DFT results

the AlB2-type scandium diboride(101̄1) surface (t_film = 17.1 Å) was studied in r²SCAN, where its work function equals 3.76 eV. Experimentally, ScB2 (P6/mmm) has a work function of 2.8 eV (Richardson value, stabilized emission, thermionic emission).

the TiPo(112̄0) surface in P6₃/mmc, hexagonal (t_film = 9.3 Å) was studied in r²SCAN, where its work function equals 3.78 eV.

the MoY₆Sb₂(101̄0) surface in P6̄2m, hexagonal (t_film = 7.0 Å) was studied in r²SCAN, where its work function equals 2.97 eV.

A (001)-oriented film of NbScGe (≈7-Å-thick layer with the outermost Sc substituted by La, indices in the ordered crystal's lattice basis) was studied in HSE, where its work function equals 2.63 eV.

The point defect V_Se× (site 1 of 4) in a sheet of Pt₃Se₄Te₂ (27-atom host supercell) was studied in DFT-LDA (remark: doubtful), where its work function equals 4.93 eV.

the Au₃Pt(112̄0) surface in P6̄m2, hexagonal (t_film = 4.2 Å) was studied in DFT-LDA, where its work function equals 5.37 eV.

The (101) surface of Zr4PtSi in P4/mcc (4.2 Å film) was studied in GGA-PBEsol, where its work function equals 3.80 eV.

The (100) surface of SrPd2Sb2 in P4/nmm (6.9 Å film) was studied in optB88-vdW, where its work function equals 4.04 eV.